{"formula": "reaction BCl(OH)(g) + e⁻ → BCl⁻(g) + OH(g)", "xc": "PBE0-D3(BJ)//ωB97X-D3(BJ)", "remark": "not checked against measurements", "thermochemical threshold energy at 0 K [eV]": 4.71}
{"formula": "clean Ru(0001)", "case": "tetrakis(dimethylamido)hafnium adsorbed on a full inhibitor layer of 1-hexyne (bound by BuCCH → C6H9* + ½ H2; 6.3 per nm²), less one molecule per cell,, 1.57 nm² slab cell, gas phase at 10 Pa", "xc": "transition-state theory on rev-vdW-DF2//r2SCAN+rVV10", "remark": "not checked against measurements; with estimated vibrations", "log10 of the equilibrium fractional coverage by the intact molecule, ignoring reactions (250 °C)": -11.2}
{"formula": "gaseous N2H", "case": "name: diazenyl radical", "xc": "r2SCAN-D4//ωB97X-D3(BJ)", "remark": "not checked against measurements", "anion vertical detachment energy (the anion is in loosely held pieces) [eV]": 0.73}
{"formula": "O-terminated TiN(111) (1 ML of O on the sites of the next N layer, with H on one third of the O atoms)", "case": "Cl atom (bonded to Ti; one of 4 alike) of intact adsorbed TiCl4, surface coverage 1.08 nm⁻²", "xc": "r2SCAN ΔSCF on r2SCAN+rVV10 geometries", "remark": "its lab check passed, but had no case like this; an idealized termination", "core-level Cl 2p3/2 binding energy (from the Fermi level, calibrated to one measured line) [eV]": 197.91}